With r2SCAN meta-GGA, we obtain for the C54 TiSi2(001) / about 10 Å of melt-quenched TiN / C54 TiSi2(001) junction (the lowest in energy of 3 small samples, listed from the bottom up, close-packed rows parallel, with a the shortest axis and c the longest) (remark: a learned potential made the glass) a net Bader charge per unit area on the bottom TiSi2 layer of 0.9 e/nm², an areal Bader charge density of the TiN of -5.3 e/nm² and a Bader-partitioned net charge per unit area of the upper TiSi2 of 4.4 e/nm².
Calculations on the C54 TiSi2(001) / fcc Rh(111) junction (listed from the bottom up, matched at 1:3 surface cells, strained by up to 1.3%, close-packed rows parallel, with a the shortest axis and c the longest) with r2SCAN meta-GGA (remark: an idealized interface) yield a net Bader charge per unit area on the bottom TiSi2 layer of 7.3 e/nm² and a Bader charge per area on the upper Rh (positive = electron loss) of -7.3 e/nm².